DFT results

According to r2SCAN+rVV10, the (101) surface of BaPr2CuO5 (P4/mbm) has a surface energy γ of 1.29 J/m^2.
At the r²SCAN level, the (210) surface of B27 hafnium monoboride shows a surface energy γ of 2.64 J/m^2.
According to r²SCAN, the (201) surface of AgB3O5 (#33) (remark: may be polar) has a surface energy γ of 0.92 J/m^2.
At the r2SCAN+rVV10 level, the (310) surface of Zr2Se (#58) shows a surface energy γ of 1.60 J/m^2.
According to r²SCAN, the (1-11) surface of Ca7Zn24PtO32 (P1) has a surface energy γ of 0.81 J/m^2.
According to r²SCAN, the (11-20) surface of MoCr7 (#166) (spin polarisation off) has a surface energy γ of 3.37 J/m^2.
At the r²SCAN level, the (211) surface of TiNi27Si26 (#221) (spin polarisation off) (remark: perhaps lowered by a distortion) shows a surface energy γ of 0.69 J/m^2.
At the r²SCAN level, the (11-21) surface of Sr24Hf5ZrO36 (#147) shows a surface energy γ of 1.04 J/m^2.
According to r²SCAN, the (110) surface of Li3MgAg6 (#99) has a surface energy γ of 0.79 J/m^2.
According to r2SCAN+rVV10, the (20-21) surface of BaPt (#194) has a surface energy γ of 0.88 J/m^2.
At the r2SCAN+rVV10 level, the (210) surface of CuV2Te4 (#227) shows a surface energy γ of 0.65 J/m^2.
According to r²SCAN, the (0001) surface of Ca2Pd6Sb (R-3m) has a surface energy γ of 0.98 J/m^2.
According to r²SCAN, the (001) surface of Ti4VGe3 (#140) has a surface energy γ of 1.84 J/m^2.
At the r2SCAN+rVV10 level, the (110) surface of Hf4RhCu (P4/mmm) shows a surface energy γ of 2.22 J/m^2.
According to r²SCAN, the (20-21) surface of Zr3SiC2 (#194) has a surface energy γ of 2.00 J/m^2.
At the r²SCAN level, the (11-2) surface of ScIn(AsO4)2 (#12) shows a surface energy γ of 0.67 J/m^2.
According to r2SCAN+rVV10, the (100) surface of CsSnTeSe2 (P-1) has a surface energy γ of 0.23 J/m^2.
At the r²SCAN level, the (100) surface of YSbSe3 (Pnma) shows a surface energy γ of 0.21 J/m^2.
At the r²SCAN level, the (001) surface of Ta2Cu (I4/mmm) shows a surface energy γ of 2.41 J/m^2.
According to r²SCAN, the (114) surface of pentaniobium trisilicide (#140) has a surface energy γ of 2.56 J/m^2.
According to r²SCAN, the (103) surface of NaAu4In2 (#139) has a surface energy γ of 0.49 J/m^2.
At the r2SCAN+rVV10 level, the (001) surface of hafnium tritelluride (#11) shows a surface energy γ of 0.20 J/m^2.
At the r²SCAN level, the (100) surface of ScTi5N4 (#12) shows a surface energy γ of 1.70 J/m^2.
According to r²SCAN, the (010) surface of Zr3GeSi (#65) has a surface energy γ of 2.21 J/m^2.